{"formula": "Ti6SiBi2", "sg": "P-62m", "xc": "DFT (r2SCAN)", "nearest neighbours (Ti–Si) [Å]": 2.50, "nearest neighbours (Ti–Bi) [Å]": 2.83}
{"formula": "As₂EuNi", "sg": "Cmcm", "xc": "DFT (r2SCAN)", "nearest neighbours (Ni–As) [Å]": 2.33, "nearest neighbours (Eu–As) [Å]": 3.12}
{"formula": "HfNbZn₈Zr₂", "sg": "R3m", "xc": "DFT (r2SCAN)", "nearest neighbours (Zn–Zn) [Å]": 2.52, "nearest neighbours (Hf–Zn) [Å]": 2.94, "nearest neighbours (Nb–Zn) [Å]": 2.97, "nearest neighbours (Zr–Zn) [Å]": 3.02}
{"formula": "O₂Pu₂Se", "sg": "P3̄m1", "xc": "DFT (r2SCAN)", "nearest neighbours (Pu–O) [Å]": 2.34, "nearest neighbours (Pu–Se) [Å]": 3.05}
{"formula": "PdRh₂Y₄", "sg": "I4̄2d", "xc": "DFT (r2SCAN)", "nearest neighbours (Y–Rh) [Å]": 2.74, "nearest neighbours (Y–Pd) [Å]": 2.82}
{"formula": "Sr2Ag3Al4Sn", "sg": "P-4m2", "xc": "DFT (r2SCAN)", "nearest neighbours (Ag–Al) [Å]": 2.58, "nearest neighbours (Al–Sn) [Å]": 2.77, "nearest neighbours (Sr–Al) [Å]": 3.40}
{"formula": "C₄Ca₂Co₅", "sg": "Fmmm", "xc": "DFT (r2SCAN)", "nearest neighbours (Co–C) [Å]": 1.93, "nearest neighbours (Ca–C) [Å]": 2.64}
{"formula": "CaNi₂Zn₃", "sg": "P6/mmm", "xc": "DFT (r2SCAN)", "nearest neighbours (Ni–Zn) [Å]": 2.46, "nearest neighbours (Ca–Ni) [Å]": 2.80}
{"formula": "AcKTe₂", "sg": "R3̄m", "xc": "r2SCAN+rVV10", "nearest neighbours (Ac–Te) [Å]": 3.34, "nearest neighbours (K–Te) [Å]": 3.55}
{"formula": "GaGeNi₁₄", "sg": "P4/mmm", "xc": "DFT (r2SCAN)", "nearest neighbours (Ni–Ni) [Å]": 2.45, "nearest neighbours (Ni–Ga) [Å]": 2.49, "nearest neighbours (Ni–Ge) [Å]": 2.49}
{"formula": "K2PuZrTe4", "sg": "P2/m", "xc": "r2SCAN+rVV10", "nearest neighbours (Zr–Te) [Å]": 2.97, "nearest neighbours (Pu–Te) [Å]": 3.13, "nearest neighbours (K–Te) [Å]": 3.40}
{"formula": "Ag₃Ti₂", "sg": "P4/nmm", "xc": "DFT (r2SCAN)", "nearest neighbours (Ti–Ag) [Å]": 2.79}
{"formula": "B₆Bi₃O₁₄", "sg": "P1", "xc": "DFT (r2SCAN)", "nearest neighbours (B–O) [Å]": 1.34, "nearest neighbours (Bi–O) [Å]": 2.16}
{"formula": "CoSiTi", "sg": "Pnma", "xc": "DFT (r2SCAN)", "nearest neighbours (Co–Si) [Å]": 2.27, "nearest neighbours (Ti–Si) [Å]": 2.61}
{"formula": "Cu₂GdO₄Tm", "sg": "P3̄m1", "xc": "DFT (r2SCAN)", "nearest neighbours (Cu–O) [Å]": 1.81, "nearest neighbours (Tm–O) [Å]": 2.26, "nearest neighbours (Gd–O) [Å]": 2.30}
{"formula": "HfS", "sg": "P63/mmc", "xc": "DFT (r2SCAN)", "nearest neighbours (Hf–S) [Å]": 2.61}
{"formula": "Cu11P3", "sg": "Amm2", "xc": "DFT (r2SCAN)", "nearest neighbours (Cu–Cu) [Å]": 2.46, "nearest neighbours (Cu–P) [Å]": 2.46}
{"formula": "CGeTaV", "sg": "P6₃mc", "xc": "DFT (r2SCAN)", "nearest neighbours (V–C) [Å]": 2.07, "nearest neighbours (Ta–C) [Å]": 2.18, "nearest neighbours (V–Ge) [Å]": 2.58}
{"formula": "F₁₁OV₃", "sg": "P1", "xc": "r2SCAN+U+rVV10", "nearest neighbours (V–O) [Å]": 1.60, "nearest neighbours (V–F) [Å]": 1.71}
{"formula": "C₃₀H₄₈O₂", "sg": "P1̄", "xc": "r2SCAN+rVV10", "nearest neighbours (C–H) [Å]": 1.08, "nearest neighbours (C–O) [Å]": 1.35, "nearest neighbours (C–C) [Å]": 1.37}
{"formula": "Ag₃CuO₈Pd₃", "sg": "C2/m", "xc": "DFT (r2SCAN)", "nearest neighbours (Cu–O) [Å]": 1.92, "nearest neighbours (Pd–O) [Å]": 2.01, "nearest neighbours (Ag–O) [Å]": 2.07}
{"formula": "Hf₃Pd₁₂Zn", "sg": "P4/mmm", "xc": "DFT (r2SCAN)", "nearest neighbours (Hf–Pd) [Å]": 2.74, "nearest neighbours (Pd–Pd) [Å]": 2.77, "nearest neighbours (Pd–Zn) [Å]": 2.77}
{"formula": "C₁₂H₁₅ClN₂OS", "sg": "P1̄", "xc": "r2SCAN+rVV10", "nearest neighbours (H–N) [Å]": 1.03, "nearest neighbours (C–H) [Å]": 1.08, "nearest neighbours (C–N) [Å]": 1.29, "nearest neighbours (C–C) [Å]": 1.39, "nearest neighbours (C–O) [Å]": 1.41, "nearest neighbours (C–Cl) [Å]": 1.74}
{"formula": "Sn(PO4)(OH)", "sg": "P-1", "xc": "DFT (r2SCAN)", "nearest neighbours (H–O) [Å]": 0.98, "nearest neighbours (P–O) [Å]": 1.53, "nearest neighbours (Sn–O) [Å]": 2.02}